First-principles data

Compound; Case; Theory; Remark; pre-reaction IR intensity summed over their stretching modes, with the field perpendicular to the surface [km/mol]
SiO2(101) (α-cristobalite, 4.9 single silanols/nm²); those unreacted O-H bonds that were held in place (5 per cell) around the step O-SiMe3* + InMe3 → O-InMe2* + SiMe4 (earlier: SiMe3(NMe2) binds at O-H and loses NMe2 as HNMe2), cell area 1.6 nm²; finite-field PBEsol; "not checked against measurements; another conformer than in r2SCAN+rVV10; each bond is taken as a local mode"; 32
β-phase Si3N4 (0001) surface with areal densities of 6.0 NH2/nm² and 6.0 NH/nm²; those unreacted N-H bonds that were held in place (17 per cell) around the step Ru(chd)(CO)3 → Ru(chd)(CO)2* + CO (chd = 1,3-cyclohexadiene), cell area 1.5 nm²; finite-field PBEsol; "not checked against measurements; each bond is taken as a local mode"; 183